Calculated properties

hydroxylated monoclinic HfO2 (-111) facet with 2.3 terminal OH and 2.3 μ-OH groups per nm², surface Hf atom (bonded to 6 O, and to N of the adsorbate; 1.7 Å below the adsorbate-free surface's top heavy atom; one of 2 alike) beside intact adsorbed Hf(NMe2)4, coverage 0.76 per nm²
functional: r2SCAN on r2SCAN+rVV10 geometries
remark: at best metastable, as a reacted form is lower
ground-state q_Bader(Hf): 2.65 e
Hf Bader charge (core-hole state, incl. hole charge): 2.77 e
range of initial-state Hf 4f7/2 core-level shifts among like atoms (max − min): 0.19 eV